| crystal | symmetry | system | method | semilocal electron affinity [eV] | semilocal ionisation energy [eV] |
|---|---|---|---|---|---|
| ZnWO4 | P2/c | (010) surface | r²SCAN+rVV10 | 4.10 | 7.36 |